Computed values

r²SCANh run on TiP2TeSe5 (Cc, #9) finished: theoretical smallest direct gap = 1.85 eV, theoretical E_gap with SO coupling = 1.72 eV, density = 3.78 g/cc, E_hull (compound itself excluded from the hull) = 35 meV atom⁻¹
r²SCAN+rVV10 run on TiMo2Te4 (C2/m, #12) finished: bulk modulus K = 71 GPa
r²SCAN+rVV10 run on YPS4 (P21/c) finished: bulk modulus K = 15 GPa
r²SCAN+rVV10 run on ZnBeTe2 (P-4m2) finished: theoretical E_gap = 1.78 eV
DFT-r2SCAN run on Ca2Ga(CN2)2N (P3, #143) finished: volume = 13.9 Å³/atom
DFT-r2SCAN run on Cr4HfTe5 (P-6m2, #187) finished: density = 7.15 g/cc, E_hull (compound itself excluded from the hull) = 107 meV atom⁻¹, cohesive energy = 3.60 eV atom⁻¹, total density of states (TDOS) at EF = 0.29 per eV per atom
DFT-r2SCAN run on KTc4O8 (C2/m, #12), spin-restricted finished: density = 6.26 g/cc, cohesive energy = 5.32 eV atom⁻¹, total density of states (TDOS) at EF = 0.862 per eV per atom
DFT-r2SCAN run on Fe15Pd (Pm-3m, #221) finished: elastic shear modulus = 67 GPa, modulus of elasticity = 178 GPa